{"formula": "Fe2LaRaO5", "sg": "Pbam, No. 55", "xc": "DFT-r2SCAN", "crystallographic density Dx [g/cc]": 7.38, "signed distance to the hull of all other phases (positive above) [meV per atom]": 86, "cohesive energy [eV/atom]": 5.64}
{"formula": "Be2RuNi2Zr", "sg": "Cmmm, No. 65", "case": "(221) facet, spin polarization neglected", "xc": "DFT-r2SCAN", "surface formation energy [J/m2]": 2.49}
{"formula": "GeSb2Te4 (0001) with a NiTiO3 (0001) overlayer", "xc": "r2SCAN+rVV10", "ideal work of separation [J/m2]": 0.513, "shortest interatomic distance across the interface [Å]": 2.88, "interface dipole [eV]": 0.387}
{"formula": "Ga0.625In0.375As/Al0.25In0.75P heterojunction grown on Ga0.625In0.375As(001)", "xc": "HSE06 with spin–orbit coupling", "conduction band offset (Al0.25In0.75P relative to Ga0.625In0.375As) [eV]": 0.596, "valence band offset (Ga0.625In0.375As relative to Al0.25In0.75P) [eV]": 0.564, "calculated band gap of Ga0.625In0.375As [eV]": 0.743, "calculated band gap of Al0.25In0.75P [eV]": 1.90}
{"formula": "MgBe2N2", "sg": "P-3m1", "xc": "r2SCAN+rVV10", "net spin moment [μB per atom]": 0.00}
{"formula": "In2Sc6N", "sg": "Fm-3m, No. 225", "xc": "DFT-r2SCAN", "remark": "the magnetic order is undecided", "net spin moment [μB per atom]": 0.24}
{"formula": "BaZrO3 (100) with a Ti5Si4 (001) overlayer", "xc": "r2SCAN+rVV10", "remark": "this method failed a lab check: work of separation", "ideal work of separation [J/m2]": 1.86}
{"formula": "hexagonal GaN (10-10) with an YCu5 (10-10) overlayer", "xc": "r2SCAN+rVV10", "shortest interatomic distance across the interface [Å]": 2.36, "interface dipole [eV]": -0.772}
{"formula": "P42/nmc Nb4O5(100) on Fm-3m NaCl(110)", "xc": "r2SCAN+rVV10", "remark": "this method failed a lab check: work of separation", "ideal work of separation [J/m2]": 0.794}
{"formula": "Hf4Ga2N", "sg": "P4/mmm", "case": "(112) surface", "xc": "DFT-r2SCAN", "surface formation energy [J/m2]": 1.75}
{"formula": "CsK3Ge9", "sg": "I4mm", "xc": "r2SCANh", "formation energy [eV/atom]": -0.14}
{"formula": "ThRh3 (100) contact on cubic ZnS (110)", "xc": "r2SCAN+rVV10 with HSE06 band edges", "remark": "this method failed a lab check: a barrier's change between two metals on one substrate", "electron injection barrier [eV]": 1.58, "hole injection barrier [eV]": 1.83}